First-principles data

interstitial H in amorphous InGaZnO4 of low density (5.53 g/cm³), mean over sites by HSE06 + transition-state theory with r2SCAN prefactors (remark: a learned potential made the glass; not checked against measurements; only 11 of 32 sites gave a value; in r2SCAN it would probably ionise first at some sites; a larger cell would probably lower r2SCAN's barrier at some sites) => log10 hopping rate [s⁻¹], metal-bound H to OH, lowest-Ea hop, charge state -1, 100 °C -0.4
Cl_i in a-In-Ga-Zn-O (In:Ga:Zn = 3:2:1), mean over sites by HISS + transition-state theory with r2SCAN prefactors (remark: a learned potential made the glass; not checked against measurements; a lower hop is often missed; one hop doesn't show how mobile it is) => log₁₀(k/s⁻¹) for the lowest-barrier Cl hop to another site, q = -1, 100 °C -6.3, log₁₀(k/s⁻¹) for the lowest-barrier Cl hop to another site, q = -1, 250 °C -0.9, log₁₀(k/s⁻¹) for the lowest-barrier Cl hop to another site, q = -1, 400 °C 2.1
oxygen vacancy in amorphous In–La–O (In:La = 5:1), mean over sites by HSE06 + transition-state theory with r2SCAN prefactors (remark: a learned potential made the glass; not checked against measurements) => log10 k_hop(400 °C) in s⁻¹, minimum-Em vacancy jump, vacancy charge +2 9.9
F_i defect in amorphous In-Ga oxide, cation ratio In:Ga = 2:1, mean over sites by HSE06 + transition-state theory with r2SCAN prefactors (remark: a learned potential made the glass; not checked against measurements; a lower hop is often missed; one hop doesn't show how mobile it is; leaves out hops that are too fast for the theory, which lowers the mean) => log₁₀(k/s⁻¹) for the lowest-barrier F hop to another site, q = -1, 100 °C -1.1, log₁₀(k/s⁻¹) for the lowest-barrier F hop to another site, q = -1, 250 °C 2.9, log₁₀(k/s⁻¹) for the lowest-barrier F hop to another site, q = -1, 400 °C 5.1
one H atom captured in an O vacancy in a-InSnZnO_x (In:Sn:Zn = 3:1:2), mean over sites by HSE06 (relaxed in HSE06) + transition-state theory with r2SCAN prefactors (remark: a learned potential made the glass; not checked against measurements; in r2SCAN it would probably ionise first at some sites) => log10 hopping rate [s⁻¹], metal-bound H to OH, lowest-Ea hop, charge state +1, 100 °C -1.5, log10 hopping rate [s⁻¹], metal-bound H to OH, lowest-Ea hop, charge state +1, 250 °C 2.6
an O vacancy holding one H in amorphous In-Si oxide (In:Si = 5:1), mean over sites by HSE06 (relaxed in HSE06) + transition-state theory with r2SCAN prefactors (remark: a learned potential made the glass; not checked against measurements; in r2SCAN it would probably ionise first at some sites) => common logarithm of the jump frequency in s⁻¹ for the lowest-barrier H migration step among metal cations, charge state +1, at 100 °C -4.9, common logarithm of the jump frequency in s⁻¹ for the lowest-barrier H migration step among metal cations, charge state +1, at 250 °C 0.3, common logarithm of the jump frequency in s⁻¹ for the lowest-barrier H migration step among metal cations, charge state +1, at 400 °C 3.2